Computed values

crystal  symmetry  functional  remark  result
Zn5Ni4Co  P4/mmm  r2SCAN  -  elastic modulus c11 252 GPa; elastic modulus c12 89.3 GPa; elastic modulus c13 150 GPa; elastic modulus c33 191 GPa; elastic modulus c44 122 GPa; elastic modulus c66 73.0 GPa
InMgLaCa  F-43m  r2SCAN  -  La 5d electron count per atom (filled states) 2.7; band center ε_5d − EF of occupied La states -1.61 eV; La 4f electron count per atom (filled states) 0.1; band center ε_4f − EF of occupied La states -0.82 eV; In 5s electron count per atom (filled states) 1.4; band center ε_5s − EF of occupied In states -5.46 eV
CuMoTi2  P4/mmm  r2SCAN  -  Ti 3d partial density of states at the Fermi level per eV per Ti atom 1.05; Mo 4d partial density of states at the Fermi level per eV per Mo atom 0.68; Cu 3d partial density of states at the Fermi level per eV per Cu atom 0.17
Ti4NpS8  R-3m  HSE06  -  calculated lowest direct bandgap 0.71 eV
NiPt5Zn6  P2/m  r2SCAN  -  Ni 3d electron count per atom (filled states) 9.1; band center ε_3d − EF of occupied Ni states -1.39 eV; Pt 5d electron count per atom (filled states) 9.3; band center ε_5d − EF of occupied Pt states -3.46 eV; Zn 3d electron count per atom (filled states) 10; band center ε_3d − EF of occupied Zn states -7.42 eV
AlCdRbF6  Imma  r2SCAN shifted to the HSE06 gap  -  refractive index for 589 nm light polarised parallel to the a-axis 1.44; RI at 589 nm (along b) 1.44; nc(589 nm) 1.43
La2TiRh4Ge3  P-4m2  r2SCAN  -  Rh 4d electron count per atom (filled states) 8.3; band center ε_4d − EF of occupied Rh states -2.87 eV; Ge 4s electron count per atom (filled states) 1.4; band center ε_4s − EF of occupied Ge states -9.25 eV; Ge 4p electron count per atom (filled states) 2.8; band center ε_4p − EF of occupied Ge states -3.39 eV
Bi6AuPd  R-3  r2SCAN+rVV10  -  Pd 4d partial density of states at the Fermi level per eV per Pd atom 0.13; Au 5d partial density of states at the Fermi level per eV per Au atom 0.062; Bi 6s partial density of states at the Fermi level per eV per Bi atom 0.029; Bi 6p partial density of states at the Fermi level per eV per Bi atom 0.48
Ag3Al4  R-3m  r2SCAN  -  G 39.6 GPa; Young's modulus (Y) 105 GPa; Poisson's ratio ν 0.33; volumetric mass density 6.22 g/cm³; inverse volume compressibility 99.4 GPa; universal elastic anisotropy index 0.47
Y4SiSbTe2  P2/m  r2SCAN+rVV10  -  L* (CIELAB colour) 67; CIELAB red-green coordinate a* -1; CIE 1976 b* coordinate 6; chroma (C*ab) 6
Cu2BaP2S6  P-1  r2SCAN  -  calculated lowest direct bandgap 2.13 eV
Ni9Mn2As  P4/mmm  r2SCAN  -  Mn 3d electron count per atom (filled states) 5.7; band center ε_3d − EF of occupied Mn states -2.65 eV; Ni 3d electron count per atom (filled states) 8.8; band center ε_3d − EF of occupied Ni states -2.19 eV; As 4s electron count per atom (filled states) 1.7; band center ε_4s − EF of occupied As states -12.57 eV
Mo3V8  C2/m  r2SCAN  -  elastic modulus c11 284 GPa; elastic modulus c12 169 GPa; elastic modulus c13 188 GPa; elastic modulus c22 274 GPa; elastic modulus c23 194 GPa; elastic modulus c33 258 GPa
FeBiSrRaO6  F-43m  r2SCAN+U  -  magnetic moment per atom 0.00 Bohr magnetons per atom
In2WTi5  I4/mmm  r2SCAN  -  magnetic moment per atom 0.00 Bohr magnetons per atom
ScIr5Al4  P4/mmm  r2SCAN  -  principal EFG component Vzz at the Sc site -2.21 ×10²¹ V/m²; EFG asymmetry parameter η at the Sc site 0.00; absolute value of eQV_zz/h at the scandium nucleus 11.7 MHz; highest pure quadrupole resonance frequency of scandium 2.52 MHz
La2Pt3ZnAl4  P-4m2  r2SCAN  -  L* (CIELAB colour) 79; CIELAB red-green coordinate a* 2; CIE 1976 b* coordinate 5; chroma (C*ab) 5
CrTi8Ge2  Immm  r2SCAN  -  density of states at the Fermi level 0.57 per eV per atom
Sr3Ta2O8  R-3m  r2SCAN shifted to the HSE06 gap  -  zero-frequency electronic refractive index 1.85; ion-clamped dielectric constant 3.44; refractive index at 589 nm 1.88; static electronic birefringence 0.024; birefringence (λ = 589 nm) 0.025; Abbe coefficient 45
ZnZrMg  I4mm  r2SCAN  -  reflectivity (450 nm) 52 %; reflectivity (550 nm) 48 %; reflectivity (633 nm) 54 %; reflectivity (650 nm) 55 %
ordered K1.5Na0.5AgAs  Pm  r2SCAN+rVV10  -  convex hull distance ΔE_hull 18 meV atom⁻¹; atomisation energy per atom 2.50 eV/atom; volumetric mass density 3.81 g/cm³
Rh7B3  P6_3mc  r2SCAN  -  worst-axis resistivity scaling figure of merit ρ0 × λ 15.6 ×10⁻¹⁶ Ω m²
La4SrTe5  I4/mmm  r2SCAN+rVV10  metallic, and in good metals electrons carry most of the heat  ratio of bulk modulus to shear modulus 2.22; longitudinal wave speed cL 3.77 km/s; transverse acoustic velocity 2.00 km/s; average sound velocity 2.23 km/s; Debye temperature (ΘD) 205 K; minimum lattice contribution to the thermal conductivity 0.41 W/mK
CuLiP4O12  Cc  r2SCAN  -  E_f -2.04 eV/atom